* rhombohedral Pb₂CaAs₂ in R-3m: r²SCAN+rVV10 EF-referenced center of mass of the occupied As 4p partial DOS -2.95 eV
* tetragonal Ag₂CaSbS₄ in I-4m2: r2SCAN EF-referenced center of mass of the occupied S 3p partial DOS -2.83 eV